Calculated properties

- MgO2Zn [R-3m]: MACE-MPA-0 (machine-learned potential) (remark: without LO-TO splitting) highest optical phonon frequency at Γ 543 cm⁻¹
- NbRu2 [Fd-3m]: DFT-PBEsol atomic volume 15.1 A^3/atom
- B2CoNi [Pmn2_1]: SevenNet-l3i5 (machine-learned potential) lowest optical phonon frequency at Γ (imaginary shown as negative) 138.4 cm⁻¹
- orthorhombic perovskite O3RuSr, -1.2% biaxial strain in the (100) plane: DFT-PBEsol mean density of states in a window of roughly ±0.4 eV centred on EF 0.819 states/eV per atom, strain energy 2.642 meV per atom, ⟨σ∥⟩ (tension positive) -2.730 GPa